Task: estimate the LDA result for tetragonal Pt2MnZr (I4/mmm, #139).
Answer: N(E) within ~0.2 eV of EF 0.749 states/eV per atom, ⟨vF⟩ 3.818 10⁵ m/s, spin polarisation in the vicinity of the Fermi level -51.62 % and maximum spin magnetic moment on a single atom 3.267 μ_B

Q: What does r2SCAN+D3(BJ) give for orthorhombic Mo2V(010) (Cmcm, #63) (19.5 Å thick layer)?
A: The surface energy σ is 3.65 J m⁻².